Calculated properties

low-density amorphous InGaZnO4 (5.24 g/cm³), Ga atom (bonded to 4 O at 1.81 to 1.91 Å), defect-free, quenched sample 2 by DFT (r2SCAN) (remark: such values missed their lab check; a learned potential made the glass) → ⁷¹Ga quadrupolar coupling constant C_Q 21.1 MHz, electric-field-gradient (EFG) asymmetry η 0.89